Computed values

r2SCAN predicts that a neutral Tl interstitial (Tlᵢ) in YTlGeBr₆ (P312) (periodic cell with 27 atoms) has a net spin moment of the cell of 1 μB and a largest spin moment on one atom of 0.251 μB.
AM05 gives a neutral Sc vacancy (site 2 of 2) in Sc2TiVO6 (R3) (40-atom cell) (remark: not the ground state) a calculated gap between filled and empty levels of 0.000 eV.
AM05 gives Pd-site Au (Au_Pd) in PtPdSi (Pnma) (substituted fraction x = 1/8) a density of states within about 0.4 eV of the Fermi level of 0.188 states/eV per atom.
r2SCAN predicts that the ScHfN₂ (110) surface (P4/mmm) (11.2 Å slab) has a surface energy of 1.66 J/m².
PBEsol gives MgPt₃Ga₃ (R3̄) a lowest optical phonon at the zone centre (negative if imaginary) of 57.48 cm⁻¹.
LDA gives a neutral As interstitial (Asᵢ) in As₁₀Te₃ (R3̄m) (As-rich case, periodic cell with 52 atoms) (remark: doubtful: it includes the strain energy of another functional's geometry) a defect formation energy of 1.49 eV.
PBEsol predicts that the Au₂PdSn (100) surface (I4̄m2) (6.1 Å slab) has a work function of 4.79 eV.
HSE06 gives Ba₂CrNbO₆ (Fm3̄m) (remark: not the ground state) an energy of formation of -2.94 eV per atom.
N12 predicts that a neutral Sc-on-Hf antisite (Sc_Hf) in Sc₄HfNi₅ (P4/mmm) (periodic cell with 40 atoms) has a density of states within about 0.4 eV of the Fermi level of 0.755 states/eV per atom.
HSE06 gives the Cu₅Al (101̄0) surface (P6̄2m) (7.6 Å slab) a density of states within about 0.2 eV of the Fermi level of 0.248 states/eV per atom.
WC predicts that the NiAs-type titanium(II) selenide (112̄0) surface (5.0 Å slab) has a density of states within about 0.2 eV of the Fermi level of 1.050 states/eV per atom.
OFR2 predicts that Sn substituting for N in Ag3NO3Se (R3c) (1 in 4) has a calculated widest gap near the Fermi level of 0.236 eV and a calculated gap between filled and empty levels of 0.000 eV.